{"compound": "SrCu3S3O", "space_group": "Pm, No. 6", "method": "GGA-PBEsol", "average volume per atom [Å^3/atom]": 19}